DFT results

crystal; case; theory; remark; result
an N vacancy near the interface of HfO2 on GaN(0001); 1.5 Å into the GaN from interface 1, the Ga face, (0001), of GaN against HfO2, at a site bonded to 4 Ga; TASK; "one site in one model; one charge is only metastable; the defect moves or rebonds away from this site; includes a wider rearrangement of the stack; the same calculation in HSE06 missed its lab check"; "(+1/0) charge transition level above the VBM of GaN 4.51 eV; (+1/-1) charge transition level above the VBM of GaN 3.35 eV"
O vacancy with 2 N in place of 2 O beside it near the interface of Al2SiO5 on GaN(0001); 0.8 Å into the amorphous Al2SiO5 from interface 1, the Ga face, (0001), of GaN against Al2SiO5; DFT-HSE06; "one site in one model; involves a charge at which two N have bonded as N2 or its anion; the defect moves or rebonds away from this site; includes a wider rearrangement of the stack; an unsure charge correction; this method missed its lab check"; (+4/+3) charge transition level above the VBM of GaN 0.93 eV